bare Cu(111), ordered monolayer of the phosphonic acid C6H7O3P (R-PO(OH)2 → RPO3H* + ½ H2, R = phenyl), 4.55 molecules per nm², 2 per cell | rev-vdW-DF2 (remark: this kind of calculation missed its lab check; such changes were mostly too negative) | work function shift ΔΦ on coating: -1.20 eV
adsorbate-free monoclinic WO₃(001) surface, ordered monolayer of the carboxylic acid C7H6O2 (R-COOH → RCOO* + H*, R = phenyl, H* on a surface anion), areal density 1.84 nm⁻², 1-molecule supercell | r2SCAN+rVV10 on rev-vdW-DF2 geometries (remark: this kind of calculation missed its lab check; such changes were mostly too negative; protons moved, so the layer isn't quite the equation's product) | Φ_coated − Φ_uncoated (step in E_vac at zero band bending): -1.80 eV
unmodified tungsten (110), ordered monolayer of the thiol C2H6S (R-SH → RS* + ½ H2, R = ethyl), areal density 3.54 nm⁻², 1-molecule supercell | rev-vdW-DF2 (remark: this kind of calculation missed its lab check; such changes were mostly too negative) | work function shift ΔΦ on coating: -1.90 eV
bare monoclinic HfO2(001), ordered monolayer of the thiol C2H6S (R-SH → RS* + H*, R = ethyl, H* on a surface anion), 2.53 molecules per nm², 2 per cell | r2SCAN+rVV10 on rev-vdW-DF2 geometries (remark: this kind of calculation missed its lab check; such changes were mostly too negative) | Φ_coated − Φ_uncoated (step in E_vac at zero band bending): -0.86 eV
unmodified molybdenum (110), ordered monolayer of the phosphonic acid C12H11O3P (R-PO(OH)2 → RPO3H* + ½ H2, R = biphenyl-4-yl), areal density 3.58 nm⁻², 1-molecule supercell | rev-vdW-DF2 (remark: this kind of calculation missed its lab check; such changes were mostly too negative) | work function shift ΔΦ on coating: -1.86 eV
unmodified ruthenium (0001), ordered monolayer of the thiol C11H24OS (R-SH → RS* + ½ H2, R = 11-hydroxyundecyl), areal density 4.54 nm⁻², 2-molecule supercell | BEEF-vdW on rev-vdW-DF2 geometries (remark: this kind of calculation missed its lab check; such changes were mostly too negative) | work function shift ΔΦ on coating: -1.98 eV
bare TiN(100), ordered monolayer of the phosphonic acid C12H27O3P (R-PO(OH)2 → RPO3* + H2, R = dodecyl), 3.2 molecules per nm², 2 per cell | BEEF-vdW on rev-vdW-DF2 geometries (remark: this kind of calculation missed its lab check; such changes were mostly too negative) | work function shift ΔΦ on coating: 0.88 eV
pristine (101) face of TiO₂ in the anatase structure, ordered monolayer of the thiol C11H24S (R-SH → RS* + H*, R = undecyl, H* on a surface anion), areal density 5.17 nm⁻², 2-molecule supercell | rev-vdW-DF2 (remark: this kind of calculation missed its lab check; such changes were mostly too negative; protons moved, so the layer isn't quite the equation's product) | Φ_coated − Φ_uncoated (step in E_vac at zero band bending): -1.40 eV
pristine (0001) face of the α polymorph of Al₂O₃, ordered monolayer of the phosphonic acid C12H24F3O3P (R-PO(OH)2 → RPO3H* + H*, R = 12,12,12-trifluorododecyl, H* on a surface anion), areal density 2.56 nm⁻², 1-molecule supercell | r2SCAN+rVV10 on rev-vdW-DF2 geometries (remark: this kind of calculation missed its lab check; such changes were mostly too negative; protons moved, so the layer isn't quite the equation's product; includes a rearrangement of the surface) | Φ_coated − Φ_uncoated (step in E_vac at zero band bending): 0.43 eV
bare Au(111), ordered monolayer of the phosphonic acid C12H27O3P (R-PO(OH)2 → RPO3* + H2, R = dodecyl), 3.43 molecules per nm², 1 per cell | rev-vdW-DF2 (remark: this kind of calculation missed its lab check; such changes were mostly too negative; without the herringbone reconstruction) | work function shift ΔΦ on coating: -0.08 eV